First-principles data

With r²SCAN, we obtain for ScMnSi (No. 189) a bulk modulus of 97 GPa.

With r²SCAN, we obtain for Cs35Au36 (No. 187) an energy of formation of -0.35 eV per atom.

Calculations on CaRhAl (Cmcm) with r²SCAN yield a density of 4.70 g/cm³, a cohesive energy of 4.44 eV/atom and a states at Fermi level of 0.478 per eV per atom.

Calculations on SrNbO2 (No. 2) with r²SCAN yield a density of 5.51 g/cm³, a cohesive energy of 6.10 eV/atom and a states at Fermi level of 0.142 per eV per atom.

With r²SCAN+rVV10, we obtain for AgIn2AsS2 (I-4m2) a density of 5.17 g/cm³, an energy above competing phases of 54 meV/atom and a cohesive energy of 3.41 eV/atom.

Calculations on V2RuAg (No. 129) with r²SCAN yield a net moment of 0.00 μB per atom.

With r²SCAN, we obtain for La3Os3O11 (No. 201) an energy of formation of -2.33 eV per atom.

With r²SCAN, we obtain for NiB3 (No. 4) an energy of formation of -0.04 eV per atom.